DFT results

With SOGGA11, we obtain for Mn5ZnGa4 (P4/mmm) (remark: doubtful: it includes the strain energy of another functional's geometry) an E_f of -0.04 eV atom⁻¹.